[r2SCAN meta-GGA] Cu4PdLa [F-43m, No. 216]: bulk modulus = 115 GPa
[r2SCAN meta-GGA] In2Ag3 [P-3m1, No. 164]: bulk modulus = 75 GPa
[r²SCAN+U] CeB2O4Cl [P-1, No. 2]: bulk modulus = 80 GPa
[r2SCAN meta-GGA] Ni3Mo3C [Fd-3m, No. 227]: bulk modulus = 284 GPa
[r2SCAN meta-GGA] Sc2Cr3Si4 [P41212]: bulk modulus = 109 GPa
[r2SCAN meta-GGA] PtRb2H4 [P4_2/mnm, No. 136]: bulk modulus = 16 GPa
[r²SCAN+rVV10] Ti5MnTe10 [P-1, No. 2]: bulk modulus = 38 GPa
[r²SCAN+rVV10] Sr2Sb2O2Te3 [C2/m]: bulk modulus = 38 GPa